[r²SCAN+rVV10] Na/In co-substituted wurtzite ZnO with cation-site fractions of 25% Na and 25% In, fully relaxed, single Zn24Na12In12O48 SQS, single domain (remark: not checked against measurements): piezoelectric constant e31 = -0.56 C/m², piezoelectric constant e15 = -0.54 C/m², piezoelectric constant e31,f of a clamped film = -3.02 C/m²
[HSE06 hybrid DFT] polar orthorhombic (Pca21) Hf0.5Zr0.5O2 with Y on 9.38% of the cation sites and V on 9.38% of the cation sites, no applied stress, random alloy modelled by one Hf13Zr13Y3V3O64 SQS, single-domain, axis convention: 1 the longest axis, 3 parallel to P on the fluorite-referenced branch (remark: not checked against measurements; the polar phase is strongly distorted): piezoelectric constant e31 = -2.55 C/m², piezoelectric constant e32 = -1.90 C/m², piezoelectric constant e15 = -0.65 C/m², piezoelectric constant e24 = 0.69 C/m²